Within PBEsol, CaY2O2 (space group I4/mmm) is found to have a net magnetic moment of 0.00 μB per atom.
K3SmSb2O6 (space group P-3m1) was studied in r²SCANh (remark: without LO-TO splitting), where its highest zone-center phonon frequency equals 809 cm⁻¹.
BaPdCd2 (space group Cmcm) was studied in r2SCAN, where its density equals 7.31 g/cm³, its energy above competing phases equals -22 meV/atom and its states at Fermi level equals 0.51 per eV per atom.
Within PBEsol, a (11-23)-oriented Hf3O surface (space group R-3c) is found to have a work function of 3.90 eV.
Within r2SCAN, a (211)-oriented Zr2Ga surface (space group I4/mcm) is found to have a surface energy of 1.79 J/m².
Within r2SCAN, a (131)-oriented Mn5Ga surface (space group Cmmm) is found to have a work function of 4.39 eV.
Rb2SbF5 (space group Cmcm) (gap: HSE06, wavelength: 589, thickness: 500) was studied in r²SCAN with independent particles and HSE06's gap, at 589 nm, where its refractive index at 589 nm, if that lies below the direct gap equals 1.54 and its birefringence at 589 nm, if that lies below the direct gap equals 0.056.
Within r2SCAN, the (101) surface of RhCu2Ga7 (space group P4/mnc) is found to have a surface energy of 0.88 J/m².
Ba2BiTaO6 (space group C2/m) was studied in r2SCAN, where its static dielectric constant equals 107.5.
Sc2MoO6 (space group P4_2/mnm) was studied in DD-r²SCANH with spin-orbit coupling, where its excess of the least direct gap over the band gap by DD-r2SCANH equals 0.00 eV.
Within Boltzmann equation in r²SCAN+rVV10, with P's mass set to 74.9, Ca3As2P (space group P-62m) (temperature: 300, mass of: P, mass: 74.9) is found to have a share of the lattice thermal conductivity that is tunnelling between modes at 300 K by the Boltzmann equation in r2SCAN, with one element's mass changed of 5.09 %, a share of the heat-carrying phonons' scattering that is by four-phonon collisions at 300 K by the Boltzmann equation in r2SCAN, with one element's mass changed of 4.8 %, a free path beyond which half of the heat is carried at 300 K by the Boltzmann equation in r2SCAN, with one element's mass changed of 37.8 nm, a lattice thermal conductivity along a at 300 K by the Boltzmann equation in r2SCAN, with one element's mass changed of 5.87 W/(m K), a lattice thermal conductivity along b at 300 K by the Boltzmann equation in r2SCAN, with one element's mass changed of 5.87 W/(m K) and a lattice thermal conductivity along c at 300 K by the Boltzmann equation in r2SCAN, with one element's mass changed of 5.88 W/(m K).
Within r²SCAN+rVV10, SrCaMgAs2 (space group Cmc2_1) is found to have a lattice thermal conductivity in its best direction at 300 K by the Boltzmann equation in r2SCAN of 3.61 W/(m K).
L12 TiPd3 was studied in r2SCAN, where its resistivity at 300 K of a square wire 8 nm wide in r2SCAN, with any correction for spin-orbit coupling equals 53.5 μΩ cm, its Drude lifetime of the electrons at 300 K in r2SCAN, with any correction for spin-orbit coupling equals 53.1 fs, its phonon-limited resistivity at 77 K by Ziman's formula equals 1.78 μΩ cm, its plasma energy in r2SCAN, with any correction for spin-orbit coupling equals 2.68 eV, its rise of the phonon-limited resistivity with temperature at 300 K in r2SCAN, with any correction for spin-orbit coupling equals 0.368 % per K and its ratio of the highest to the lowest resistivity by direction in r2SCAN, with any correction for spin-orbit coupling equals 1.00.
LiNi2Si (space group Fm-3m) was studied in r2SCAN, where its volume equals 10.3 Å³ per atom.
B (space group Pnnm) was studied in HSE06, where its formation energy equals 0.03 eV per atom. Measurements on B (amorphous) find a formation enthalpy of 3.8 kJ/mol (298 K).
Within HSE06, intrinsic part, bands filled at 300 K, ScHfRh2 (space group Fm-3m) is found to have a spin Hall conductivity in HSE06 of 111 ħ/e S/cm and a spin Hall conductivity in HSE06 with the spin along its own flow of 0 ħ/e S/cm.